Hg₂STe [P3₂21, no. 154]
functional: r2SCAN+rVV10
crystallographic density Dx: 8.38 g/cm³
E_hull (compound itself excluded from the hull): 32 meV per atom
cohesive energy of the solid: 1.94 eV/atom

I₆Rb₂Ti [P3̄m1, no. 164]
functional: r2SCAN+rVV10
crystallographic density Dx: 4.57 g/cm³
E_hull (compound itself excluded from the hull): 23 meV per atom
cohesive energy of the solid: 2.94 eV/atom

Ba₂P₂S₅Te [P1̄, no. 2]
functional: r2SCAN+rVV10
crystallographic density Dx: 3.80 g/cm³
E_hull (compound itself excluded from the hull): 36 meV per atom
cohesive energy of the solid: 4.22 eV/atom

B₄HfNi₃ [P6₃/m, no. 176]
functional: PBE
crystallographic density Dx: 8.76 g/cm³
E_hull (compound itself excluded from the hull): 162 meV per atom
cohesive energy of the solid: 6.10 eV/atom
density of states at the Fermi level: 0.37 per eV per atom

NaRuP [P4/nmm], no spin
functional: r2SCAN
crystallographic density Dx: 4.87 g/cm³
cohesive energy of the solid: 4.27 eV/atom
density of states at the Fermi level: 0.21 per eV per atom

RbRuO3 [Pm-3m]
functional: r2SCAN+rVV10
crystallographic density Dx: 6.46 g/cm³
E_hull (compound itself excluded from the hull): 93 meV per atom
cohesive energy of the solid: 4.54 eV/atom

HLiS [P4₁22, no. 91]
functional: r2SCAN
crystallographic density Dx: 1.41 g/cm³
E_hull (compound itself excluded from the hull): -29 meV per atom
cohesive energy of the solid: 3.16 eV/atom
experiment: HLiS (P42/mmc): density 1.38 g/cm³

WF3 [P63/mcm]
functional: r2SCAN+rVV10
crystallographic density Dx: 7.16 g/cm³
E_hull (compound itself excluded from the hull): 495 meV per atom
cohesive energy of the solid: 4.81 eV/atom

As₂Ba₂Zn [Ibam, no. 72]
functional: r2SCAN+rVV10
crystallographic density Dx: 5.39 g/cm³
E_hull (compound itself excluded from the hull): -57 meV per atom
cohesive energy of the solid: 3.62 eV/atom

F₅NiRb₃ [P4/mmm, no. 123]
functional: r2SCAN+U
crystallographic density Dx: 4.26 g/cm³
E_hull (compound itself excluded from the hull): 2 meV per atom

Ba2MnFeO6 [R-3m]
functional: PBE+U
crystallographic density Dx: 5.98 g/cm³

ScCuSi [Pnma]
functional: r2SCAN
crystallographic density Dx: 4.87 g/cm³
E_hull (compound itself excluded from the hull): -51 meV per atom
cohesive energy of the solid: 4.89 eV/atom
density of states at the Fermi level: 0.30 per eV per atom
experiment: density 4.81 g/cm³ (TiNiSi type, X-ray density, X-ray diffraction)

Cl₆K₂Mo [I4/mmm, no. 139]
functional: r2SCAN+U
crystallographic density Dx: 2.64 g/cm³
E_hull (compound itself excluded from the hull): -42 meV per atom

CsBaNb2Se6 [P-6m2]
functional: r2SCAN+rVV10
crystallographic density Dx: 5.60 g/cm³
E_hull (compound itself excluded from the hull): 31 meV per atom
cohesive energy of the solid: 4.63 eV/atom
density of states at the Fermi level: 0.15 per eV per atom

CsKTe₂Zn [I4mm, no. 107]
functional: r2SCAN
crystallographic density Dx: 3.24 g/cm³
E_hull (compound itself excluded from the hull): 150 meV per atom
cohesive energy of the solid: 2.43 eV/atom

YGa2 [I41/amd]
functional: r2SCAN
crystallographic density Dx: 6.06 g/cm³
cohesive energy of the solid: 4.03 eV/atom
density of states at the Fermi level: 0.43 per eV per atom

Bi₂K₂OTi₂ [I4/mmm, no. 139]
functional: r2SCAN
crystallographic density Dx: 5.74 g/cm³
E_hull (compound itself excluded from the hull): 48 meV per atom
cohesive energy of the solid: 3.72 eV/atom
density of states at the Fermi level: 0.29 per eV per atom

Pd2AgSi [Cmcm]
functional: r2SCAN
crystallographic density Dx: 9.55 g/cm³
E_hull (compound itself excluded from the hull): 93 meV per atom
cohesive energy of the solid: 4.35 eV/atom
density of states at the Fermi level: 0.30 per eV per atom

As₂Cs₂Ni [I4/mmm, no. 139]
functional: r2SCAN
crystallographic density Dx: 4.20 g/cm³
E_hull (compound itself excluded from the hull): 175 meV per atom
cohesive energy of the solid: 2.72 eV/atom
density of states at the Fermi level: 0.08 per eV per atom

LiNi₃O₄ [Immm, no. 71]
functional: r2SCAN
crystallographic density Dx: 5.90 g/cm³
E_hull (compound itself excluded from the hull): 4 meV per atom
cohesive energy of the solid: 4.72 eV/atom
density of states at the Fermi level: 0.10 per eV per atom

INbTe [C2/m, no. 12]
functional: r2SCAN+rVV10
crystallographic density Dx: 6.60 g/cm³
E_hull (compound itself excluded from the hull): 10 meV per atom
cohesive energy of the solid: 4.19 eV/atom
density of states at the Fermi level: 0.34 per eV per atom

MnO₆Pb₂Te [Fm3̄m, no. 225]
functional: r2SCAN+U
crystallographic density Dx: 8.66 g/cm³
E_hull (compound itself excluded from the hull): 25 meV per atom
experiment: density 8.643 g/cm³ (cubic, single crystal, X-ray density)

Cu₂KS₄Ta [Ama2, no. 40]
functional: PBE
crystallographic density Dx: 4.00 g/cm³
E_hull (compound itself excluded from the hull): -2 meV per atom
cohesive energy of the solid: 4.41 eV/atom

Cu₂MnO₄ [P2₁, no. 4]
functional: r2SCAN
crystallographic density Dx: 6.03 g/cm³
E_hull (compound itself excluded from the hull): 41 meV per atom
cohesive energy of the solid: 4.45 eV/atom

B₄HfNb [P6/mmm, no. 191]
functional: r2SCAN
crystallographic density Dx: 9.13 g/cm³
E_hull (compound itself excluded from the hull): -2 meV per atom
cohesive energy of the solid: 7.17 eV/atom
density of states at the Fermi level: 0.22 per eV per atom

Cs₂F₆LiY [Fm3̄m, no. 225]
functional: r2SCAN+rVV10
crystallographic density Dx: 4.76 g/cm³
E_hull (compound itself excluded from the hull): 13 meV per atom
cohesive energy of the solid: 4.91 eV/atom

Cs₂F₆Se [Fm3̄m, no. 225]
functional: r2SCAN
crystallographic density Dx: 4.03 g/cm³
E_hull (compound itself excluded from the hull): 7 meV per atom
cohesive energy of the solid: 3.42 eV/atom

CrKMnTe₂ [Cccm, no. 66]
functional: r2SCAN
crystallographic density Dx: 4.60 g/cm³
E_hull (compound itself excluded from the hull): 29 meV per atom
cohesive energy of the solid: 3.16 eV/atom

BiF₆K [Fm3̄m, no. 225]
functional: r2SCAN
crystallographic density Dx: 3.03 g/cm³
E_hull (compound itself excluded from the hull): 22 meV per atom
cohesive energy of the solid: 3.42 eV/atom

AlGd₆Zn [P4/mmm, no. 123]
functional: PBE
crystallographic density Dx: 7.54 g/cm³
E_hull (compound itself excluded from the hull): 31 meV per atom
cohesive energy of the solid: 3.50 eV/atom
density of states at the Fermi level: 1.17 per eV per atom

trigonal Te [P3₁21, no. 152]
functional: r2SCAN+rVV10
crystallographic density Dx: 6.19 g/cm³
E_hull (compound itself excluded from the hull): -2 meV per atom
cohesive energy of the solid: 2.51 eV/atom
experiment: density 6.24 g/cm³ (hexagonal (trigonal symmetry), 298 K), cohesive energy 47 kcal/mol, or 2.04 eV per atom

AgAuHg₂O₄ [P1̄, no. 2]
functional: vdW-DF3-opt2
crystallographic density Dx: 10.52 g/cm³
E_hull (compound itself excluded from the hull): 25 meV per atom